Crystal	Symmetry	Case	Functional	Remark	Volume per atom [Å3/atom]
Sc4RuRh	I422	at 4 GPa	HSE06 hybrid DFT	-	19
AgNa₂AsS₄	Pmn2₁, no. 31	-	r2SCAN meta-GGA	-	25
Cu₂CdSiSe₃Te	Cm, no. 8	-	HSE06 hybrid DFT	-	24
TiMnFe₄	F4̄3m, no. 216	-	r2SCAN meta-GGA	doubtful	13